Calculated properties

| Compound | Space group | Case | Theory | Remark | Result |
|---|---|---|---|---|---|
| electron-induced cleavage of a free WF2(NH2) molecule into neutral WF2, the NH2⁺ fragment ion and 2 outgoing electrons | - | - | PBE0-D3(BJ)//ωB97X-D3(BJ) | not checked against measurements; a ground state's spin is unsure | thermochemical threshold energy at 0 K 15.01 eV |
| bare RuAl(110) | - | surface Ru atom (bonded to 6 Al and 4 Ru, and to N and O of the adsorbate; level with the adsorbate-free surface's top heavy atom) beside reacted NO (split into N (on Al and Ru) and O (on Al and Ru)), coverage 1.00 per nm² | PBEsol ΔSCF on r2SCAN+rVV10 geometries | its lab check passed, but had no case like this; other products may be lower | core-level Ru 3d5/2 binding-energy shift (relative to the substrate's own line) 0.69 eV |
| amorphous Ta2O5 film surface with an areal OH density of 4.7/nm² | - | reaction O-[C5H13O2Si]* + Hf(NMe2)4 → O-Hf(NMe2)3* + [C5H13O2Si]NMe2 (Hf(NMe2)4 = tetrakis(dimethylamido)hafnium) at a full inhibitor layer of trimethoxy(propyl)silane (bound by Si(nPr)(OMe)3 + H* → SiC5H13O2* + CH4O; 1.6 per nm²), less one molecule per cell,, 1.27 nm² cell | ωB97M-V//r2SCAN+rVV10 | not checked against measurements; one patch of a glass that a learned potential made; other bonds change too; the slab has a lower form | reaction energy (from the separated reactants to the adsorbed products) -0.37 eV; reaction energy (from the separated reactants to the separated products) -1.55 eV |
| the reaction Ta(NH2)F2* → Ta(NH2)F* + F* on N-terminated ε-TaN(10-11) | - | - | harmonic transition-state theory on optB88-vdW//rev-vdW-DF2 | the same calculation in rev-vdW-DF2 missed its lab check on barriers | log10 of the forward rate constant in s⁻¹ (200 °C) 8.0; log10 of the forward rate constant in s⁻¹ (300 °C) 8.9; log10 of the forward rate constant in s⁻¹ (400 °C) 9.5; log10 of the backward rate constant in s⁻¹ (300 °C, per site at unit coverages) 5.1 |
| reaction Ni(CO)4* → Ni(CO)3* + CO* on Ni/Si-terminated NiSi(111) precovered with 2.6 H per nm² | - | 1.16 nm² cell | r2SCAN+rVV10//rev-vdW-DF2 | the same calculation in rev-vdW-DF2 missed its lab check on clean surfaces' barriers; only an estimate, as no saddle converged | energy of the transition state relative to the gas-phase reactant -1.00 eV |
| gas-phase dissociative electron attachment e⁻ + Sn(iPr)(NMe2)2 → Sn(iPr)(NMe2) + NMe2⁻ | - | - | B2GP-PLYP-D3(BJ)//ωB97X-D3(BJ) | not checked against measurements | thermochemical threshold energy at 0 K 0.63 eV |
| free-standing pentagonal PdS2 ML with N on one S site | - | - | rev-vdW-DF2 | not checked against measurements | formation energy when neutral (from N2 gas and α-S) 2.01 eV |
| COH(ads) → CO(ads) + H(ads) on Al-terminated γ-TiAl(110) | - | - | rev-vdW-DF2 | this method missed its lab check | activation barrier from the adsorbed reactant 0.70 eV |
| m-HfO2 | - | complex of an interstitial fluorine atom and an interstitial hydrogen atom (F_i–H_i), charge +1, spin 1/2, about C1 symmetry, nucleus: O with 3 Hf at 2.07 to 2.16 Å and 1 O at 2.23 Å, 2.23 Å from the atom with the most spin | r2SCAN on HSE06 geometries | in a test radical the isotropic part was over 25% off the all-electron value | isotropic ¹⁷O hyperfine coupling a -62.2 MHz; axial ¹⁷O hyperfine coupling b (A∥ = a + 2b) -37.1 MHz |
| aqueous [TiCl(H2O)5]³⁺ | - | octahedral, singlet | ωB97M-V/SMD//B3LYP-D4 with no outer waters | - | intrinsic atomic orbital charge on Ti 1.53 e; intrinsic atomic orbital charge on the Cl ligand -0.19 e; mean intrinsic atomic orbital charge per water ligand 0.33 e; intrinsic atomic orbital charge on the most positive H 0.479 e |
| bare Mo(110) surface | - | Cl atom (bonded to 3 Mo of the surface; one of 2 alike) of reacted AlCl3 (split into AlCl (on Mo) and 2 × Cl (on Mo)), coverage 0.89 per nm² | PBEsol ΔSCF on r2SCAN+rVV10 geometries | not checked against measurements; other products may be lower | core-level Cl 2p3/2 binding-energy shift (relative to Cl bonded to Al in gaseous AlCl3, after adding the adsorbate-free surface's work function) -2.20 eV |
| amorphous SiO2 film surface with an areal OH density of 4.1/nm² | - | reaction CF3COOH → O2CCF3* + H* (opening one of the surface's Si-O bonds), 1.45 nm² cell, gas at 10 Pa | transition-state theory on HSE06-D3(BJ)//r2SCAN+rVV10 | r2SCAN+rVV10 missed its lab check on sticking probabilities; a lower path may exist; one patch of a glass that a learned potential made; the product can fall back, so it assumes a further step that takes 1 s; the slab has a lower form; with estimated vibrations | log10 of the net rate per site in s⁻¹, ignoring competing reactions (150 °C) -9.4; log10 of the net rate per site in s⁻¹, ignoring competing reactions (250 °C) -10.1; log10 of the net rate per site in s⁻¹, ignoring competing reactions (350 °C) -10.9; log10 of the net rate per site in s⁻¹, ignoring competing reactions (450 °C) -11.5 |
| amorphous Al2O3 film surface with an areal OH density of 7.2/nm² | - | reaction triazole* → triazole at a full inhibitor layer of 1,2,4-triazole (bound by triazole + OH* → C2H2N3* + H2O; 2.7 per nm²), 1.11 nm² cell | optB88-vdW//r2SCAN+rVV10 | r2SCAN+rVV10 missed its lab check on layers' densities and losses; one patch of a glass that a learned potential made; the slab has a lower form | reaction energy (to the adsorbed products) 0.64 eV; reaction energy (to the separated products) 1.95 eV; desorption energy of the gaseous product 1.31 eV |
| Ru(0001)-p(2×2)-O (θ = 1/4, hcp sites) | - | Cl atom (bonded to Si, and to Ru of the surface; Cl-Si 2.39 Å, Cl-surface Ru 2.41 Å; one of 2 alike) of intact adsorbed Si2Cl6, coverage 0.99 per nm² | PBEsol ΔSCF on r2SCAN+rVV10 geometries | not checked against measurements; at best metastable, as a reacted form is lower | core-level Cl 2p3/2 binding-energy shift (relative to Cl bonded to Si in gaseous Si2Cl6, after adding the adsorbate-free surface's work function) -2.76 eV |
| Si–C bond oxidation by H2O2 in aqueous solution for the Si(OSiH3)3-CH3 cluster model of low-k organosilicate glass | - | 3 further explicit waters, etchant at 1 mol/L, multistep oxidation | ωB97M-V/SMD//B3LYP-D4 | this method missed its lab check; in ωB97M-V/SMD it lies below a neighboring minimum, so is no barrier from that side | Gibbs energy of the first transition state relative to the separated reactants (Si-O forms and 2 H transfers, 25 °C) 104.2 kJ/mol |
| InAl₇N₈ | Cm | Bi substituting for Al, alloy with ordered site occupancy, 2a crystallographic site with 4 adjacent nitrogen atoms, 1.91 Å away on average | G0W0@r2SCAN + r2SCAN relaxation energies | spin-orbit coupling matters here, and is left out; a charge may not be stable; the host's gap may be too narrow; not converged with the cell's size; not checked against measurements | transition level above valence band (0/-1) 4.75 eV |
| Ge(100) (2×1) reconstructed surface with every dimer atom capped by one H | - | reaction Ge-H* + PCl3 → Ge-Cl* + PHCl2, 1.28 nm² cell | optB88-vdW//r2SCAN+rVV10 | not checked against measurements | reaction energy (from the separated reactants to the adsorbed products) -0.85 eV; reaction energy (from the separated reactants to the separated products) -0.47 eV; desorption energy of the gaseous product 0.37 eV |
| wurtzite AlN | P63mc | interstitial Zn, neutral, 1e20 defects/cm³ | HSE06 (partly with r2SCAN force constants) + T-matrix and Boltzmann transport | the same calculation in r2SCAN missed its lab check | mean phonon-defect scattering rate from the force-constant change alone (2 THz) 0.43 ns⁻¹; mean phonon-defect scattering rate from the force-constant change alone (3 THz) 3.0 ns⁻¹; mean phonon-defect scattering rate from the force-constant change alone (4 THz) 85 ns⁻¹; mean phonon-defect scattering rate from the force-constant change alone (6 THz) 130 ns⁻¹; mean phonon-defect scattering rate from the force-constant change alone (8 THz) 160 ns⁻¹; mean phonon-defect scattering rate from the force-constant change alone (12 THz) 180 ns⁻¹ |
| H interstitial near the amorphous HfO2/monolayer MoS2 interface | - | 0.3 Å into the monolayer MoS2 from interface 1, bonded to 1 O at charge +1, bonded to 1 Hf at charge -1 | HSE06+D3(BJ) | one site in one model | net spin moment (charge state +1) 0.00 μB; length of the H atom's shortest bond, to O (charge state +1) 0.968 Å; intrinsic atomic orbital (IAO) charge of the H atom (charge state +1) 0.34 e |
| one N2 molecule on free-standing graphene with a six-atom hole (one ring) whose 6 rim atoms are replaced by N | - | - | transition-state theory on rev-vdW-DF2 on r2SCAN+rVV10 geometries | not checked against measurements; rough, by a factor of ten or more; no tunnelling | log10 of the rate of crossing the barrier through the sheet in s⁻¹ (per opening, from the gas at 1 bar, 25 °C) -2.4; log10 of the rate of crossing the barrier through the sheet in s⁻¹ (per opening, from the gas at 1 bar, 400 °C) 2.1 |
| diamond cubic Si | - | complex of the vacancy and an interstitial chlorine atom (V_Si–Cl_i), net spin 1 μB at charge +2 and 0 μB at charge +1 | HISS | may be a broken-symmetry spin state; other motions may carry the capture; such barriers missed their lab check, and real ones can be far lower | Marcus capture barrier (electron capture at charge +2) 1.53 eV |
| am-InGaZnO4 | - | O atom (neighbours Zn at 1.97 Å (which has 4 O), Ga at 1.99 Å (5 O), In at 2.13 Å (5 O), Zn at 2.16 Å (5 O)), defect-free, quenched sample 2, 1 eV broadening, energy scale calibrated to ZnO's measured peak | LAK with a full core hole on r2SCAN geometries | not checked against measurements; a learned potential made the glass | peak cross-section of the O K-edge absorption (1st of 4 peaks) 0.77 Mb; peak cross-section of the O K-edge absorption (2nd of 4 peaks) 1.20 Mb; peak cross-section of the O K-edge absorption (3rd of 4 peaks) 0.70 Mb; peak cross-section of the O K-edge absorption (4th of 4 peaks) 0.64 Mb |
| bare Al(111) | - | Cl atom (bonded to Zr, and to Al of the surface; one of 2 alike) of intact adsorbed ZrCl4, coverage 0.91 per nm² | RPBE ΔSCF on r2SCAN+rVV10 geometries | not checked against measurements | core-level Cl 2p3/2 binding-energy shift (relative to Cl bonded to Zr in gaseous ZrCl4, after adding the adsorbate-free surface's work function) -3.04 eV |
| AlEt3 adsorbed on TiN(111), with a full layer of O in the places of the next N | - | coverage 1.08 per nm², intact | rev-vdW-DF2 | not checked against measurements; an idealized termination; counts from the monomer, though the vapour can be largely dimers; a bond of the surface opens | adsorption energy (negative if bound) -1.02 eV |
| amorphous phase of In-Ga-Zn-O with 1:1:2 cation stoichiometry | - | Zn atom (bonded to 4 O; 3.18 Å from the defect) at interstitial H (charge +1; as a hydroxyl; nearest metals Zn at 2.2 Å, Zn at 2.4 Å, Zn at 2.5 Å, Ga at 2.5 Å and In at 2.7 Å) | r2SCAN meta-GGA | not checked against measurements; a learned potential made the glass; without the cell's charged background, about 0.2 eV higher per unit of positive charge; with the core hole its sign may differ | initial-state Zn 1s binding-energy shift (relative to its element's mean in the defect-free film) 0.04 eV; initial-state Zn 1s binding-energy shift (relative to the same atom without the defect) 0.34 eV |
| a-SiCN:H with 21 at.% H (modeled as Si46N32C26H28) | - | one H2 molecule, at one cell's bottleneck, in a ring of 6 Si, 3 C and 3 N atoms, centred 1.46 Å from the nearest atom of the undisturbed glass, closest contact H to H 1.81 Å | PBE0-D3(BJ) on r2SCAN+rVV10 geometries | not checked against measurements; the glass is a bond-switching model; for the intact gas, which may also react with the glass | barrier to permeation (highest point of the easiest path through the glass, relative to the free gas) 1.40 eV; barrier to diffusion (highest point of the easiest path through the glass, relative to the lowest site) 1.54 eV |
| Σ73 (830)[001] symmetric tilt grain boundary in fcc Ir | - | - | r2SCAN meta-GGA | this method missed its lab check | grain boundary energy 1.876 J/m²; excess volume per area 0.42 Å |
| Si-Sn bond breaking by F⁻(aq) in SiGeSn modeled as a SiH3-SnH3 cluster | - | 3 further explicit waters, etchant at 1 mol/L, associative path | DLPNO-CCSD(T)/CBS//B3LYP-D4 plus ωB97M-V/SMD solvation | this method missed its lab check | Gibbs energy of the reactant complex relative to the separated reactants (25 °C) 32.6 kJ/mol; Gibbs energy of the first transition state relative to the separated reactants (Si-F forms, 25 °C) 63.0 kJ/mol; Gibbs energy of the first intermediate relative to the separated reactants (adduct, 25 °C) 30.8 kJ/mol; Gibbs energy of the second intermediate relative to the separated reactants (with the bond broken and a new group on the center, 25 °C) 32.2 kJ/mol; Gibbs energy of the third intermediate relative to the separated reactants (with the bond broken and a new group on the center, 25 °C) 29.2 kJ/mol; Gibbs energy of the fourth transition state relative to the separated reactants (H transfer, 25 °C) 68.7 kJ/mol |
| O-vacancy defect in a-In-Ga-Zn-O of metal composition In:Ga:Zn = 2:1:2 (atomic) | - | 161-atom sample no. 7 | HISS + transition-state theory with r2SCAN prefactors | a learned potential made the glass; not checked against measurements; the highest saddle's energy is only estimated | activation energy of the defect's diffusivity (charge +2, 100 to 400 °C) 1.67 eV; log10 of the diffusivity's Arrhenius prefactor in cm²/s (charge +2, 100 to 400 °C) 0.2 |
| aqueous conversion of [Zn(H3SiO4)(OH)(H2O)4] (octahedral, singlet, ligand bound by 1 O, protonated at O ×3) to [Zn(H3SiO4)(OH)(H2O)2] (tetrahedral, singlet, ligand bound by 1 O, protonated at O ×3) | - | balanced by liquid water; ligand, in any protonation state: silicate | PBE0-D3(BJ)/SMD//B3LYP-D4 with no outer waters | not checked against measurements | standard Gibbs energy change at 25 °C -16.3 kJ/mol |
| In-Zn-O in the amorphous phase (In:Zn at. ratio 1:1) | - | 10 O atoms (those within 4 Å of the defect) at an O vacancy (charge +2; the missing O was bonded to 2 In and 2 Zn; nearest metals Zn at 2.1 Å, In at 2.3 Å, In at 2.5 Å, Zn at 3.0 Å and Zn at 3.1 Å) | r2SCAN meta-GGA | not checked against measurements; a learned potential made the glass; without the cell's charged background, about 0.2 eV higher per unit of positive charge | mean initial-state O 1s binding-energy shift (relative to the same atoms without the defect) 0.14 eV |
| scission of CHNH* into HCN* and H* on the (011) face of IrSi terminated by Si (axes b < a < c) | - | - | harmonic transition-state theory on RPBE//rev-vdW-DF2 | - | log10 of the forward rate constant in s⁻¹ (200 °C) -3.3; log10 of the forward rate constant in s⁻¹ (300 °C) -0.4; log10 of the forward rate constant in s⁻¹ (400 °C) 1.6; log10 of the backward rate constant in s⁻¹ (300 °C, per site at unit coverages) 4.5 |